Formula & Symmetry & Case & Method & Remark & Result \\
\hline
(11-20) face of 4H-SiC, initially bare, after uptake of 18.6 F per square nanometre & - & reaction 1/2 F2(g) → F(surface), 1.07 nm² cell & r2SCAN+rVV10 & this method missed its lab check on metals; a rebuilt layer, which a real surface needn't reach & ΔEr averaged over coverage from 0 to this value -4.25 eV; mean ΔE_rxn from 14.9 nm⁻² up to this coverage -3.38 eV \\
interstitial O at the coincidence interface of Si-terminated NiSi2(111) with N-terminated TiN(111) & - & one solute atom per 0.88 nm², matched at 7:12 surface cells, rotated by 10.9°, TiN strained by -2.8% and -2.8% & DFT (r2SCAN) & this method missed its lab check; an idealized interface, with no sites tried inside the TiN; the fracture surfaces are metastable; the conductor would break within itself first & effect of solute on work of separation, per solute atom, Rice-Wang (positive = cohesion-enhancing, negative = embrittling), NiSi2-side fracture surface carrying the solute -1.19 eV; areal change in work of separation caused by the solute (negative if embrittling), solute on the NiSi2 fracture surface -0.22 J m-2 \\
CH3CH2OH adsorbed on Mo(110) precovered with 2.3 (Cp) per nm² & - & 1.75 nm² cell & rev-vdW-DF2 & this method missed its lab check on clean surfaces & E_ads (negative if bound) -0.77 eV \\
amorphous Ga-Zn-O with Ga:Zn = 2:1 & - & Ga atom (bonded to 4 O; 2.51 Å from the defect) at interstitial H (charge -1; as a hydroxyl; nearest metals Ga at 2.5 Å, Zn at 2.5 Å, Ga at 2.5 Å, Ga at 2.7 Å and Ga at 2.8 Å) & DFT (r2SCAN) & not checked against measurements; a learned potential made the glass; metals trap two of the electrons; without the cell's charged background, about 0.2 eV higher per unit of positive charge; with the core hole its sign may differ & initial-state Ga 1s core-level binding energy shift relative to the Ga average in the defect-free film -0.01 eV; change in the atom's initial-state Ga 1s binding energy on introducing the defect 0.09 eV \\
Zn_Si near the a-SiO2/a-InGaZnO4 interface & - & 1.0 Å into the amorphous SiO2 from interface 1, at a site bonded to 4 O, Fermi level at the VBM of amorphous InGaZnO4, against hcp Zn and Si & HISS & one site in one model; a hybrid's energy for a metal is a doubtful reference; not checked against measurements & formation energy (q = -1) 10.84 eV \\
cubic GaAs & F-43m & Fe on Ga's site at the As core of the perfect 60° dislocation, Burgers vector 1/2⟨110⟩, line along ⟨110⟩, glide plane (111), core structure: glide set, with a 5/7 ring and a single period, one defect per 16.0 Å of line & dielectric-dependent r2SCAN hybrid on r2SCAN geometries & the same calculation in r2SCAN missed its lab check in Si; includes the potential of a charged line, which depends on the cell & defect–dislocation interaction energy at defect charge q = -1, with attraction counted as positive 0.40 eV \\
amorphous multicomponent oxide with In, Ga and Zn cations in a mole ratio of 2:3:1 & - & Ga atom (bonded to 4 O; 1.93 Å from the defect) at an O vacancy (charge +2; the missing O was bonded to 1 In and 2 Ga; nearest metals Ga at 1.9 Å, In at 2.0 Å, Ga at 2.2 Å, In at 2.9 Å and Ga at 3.6 Å) & HSE06 on r2SCAN geometries & such values missed their lab check; a learned potential made the glass; includes a lasting rearrangement of the glass & ⁷¹Ga QCC (C_Q) -13.7 MHz \\
rhombohedral LaAlO3 & - & Rh incorporated on the La sublattice (Rh_La) & hybrid DFT (HSE06) & - & zero-phonon line (ZPL) for electron capture at q = 0 2.91 eV; E_rel (e⁻ capture at q = 0) 1.39 eV; average phonon energy for electron capture in charge state 0 81 meV; lower bound on the Huang–Rhys factor S for electron capture in charge state 0 17.2; classical CC-diagram barrier to nonradiative electron trapping by a defect of charge 0 0.42 eV; PL peak position for radiative electron capture by the 0 charge state 1.52 eV \\